single Al adatom at a B-type step on Al(111) with 50% Ta in the edge row, at every other site by r2SCAN+rVV10 (remark: the added element's arrangement is assumed) => first-neighbor distance to Al at the foot of the step 2.68 Å, unsigned Hirshfeld atomic spin moment at the foot of the step 0.00 μB